We ran DD-RSH-CAM on Rh replacing Ge (Rh(Ge)) in α-GeTe (space group R3m) (remark: spin-orbit coupling matters here, and is left out; less sure for a partly filled d or f shell; a lower state may be missing; a charge may not be stable; this method missed its lab check) and found that its E(+/0) - E_VBM is 0.05 eV and its E_CBM - E(+/0) is 0.50 eV.

We ran HSE06 hybrid DFT on Al replacing Hf (Al(Hf)) in HfO2 (space group Pca21) (charge +1, spin 1, about C1 symmetry, nucleus: O with 3 Hf at 2.00 to 2.22 Å, 2.67 Å from the atom with the most spin) (remark: a lower, rearranged state exists; the electron may be partly the host's own) and found that its isotropic ¹⁷O hyperfine constant A_iso is -5.17 MHz, its anisotropic ¹⁷O hyperfine coupling constant b (A∥ = a + 2b) is -4.56 MHz, its eQV_zz/h at the ¹⁷O nucleus is 1.81 MHz, its asymmetry parameter of the electric-field-gradient (EFG) tensor is 0.50, its N↑ − N↓ in the atom's Voronoi cell is 0.050 electrons and its net s-electron spin within the atom's projector augmented-wave sphere is 0.002 electrons.